First-principles data

[DFT (r2SCAN)] reduced-density amorphous InGaZnO4 (ρ = 4.75 g cm⁻³), Zn atom (bonded to 4 O; 3.61 Å from the defect) at an O vacancy holding one H (charge -1; as H on metal; the missing O was bonded to 2 In and 1 Ga; nearest metals Ga at 1.7 Å, In at 1.9 Å, Ga at 3.3 Å, Zn at 3.6 Å and In at 3.7 Å) (remark: not checked against measurements; a learned potential made the glass; it may ionize in a larger cell; metals trap two of the electrons, and in HSE06 such forms are almost never as stable as charge +1; without the cell's charged background, about 0.2 eV higher per unit of positive charge; with the core hole its sign may differ): ΔEB(Zn 1s, initial state) with respect to the pristine-film Zn average = 0.14 eV, Zn 1s binding energy shift in the initial-state approximation, relative to the same atom without the defect = -0.26 eV
[HSE06-D3(BJ)//r2SCAN+rVV10] SiO2(101) surface (α-cristobalite) bearing 4.9 OH/nm² as single silanols, reaction O-Hf(OEt)3* → O-HfH(OEt)2* + MeCH=O (β-hydride elimination; following O-H* + Hf(OEt)4 → O-Hf(OEt)3* + EtOH; the grafted Hf is bonded to one O and one OH of the surface), 1.63 nm² surface cell (remark: not checked against measurements): overall reaction energy, products separated = 2.83 eV, reaction energy with products still adsorbed = 2.01 eV, energy of desorption of the gaseous product = 0.83 eV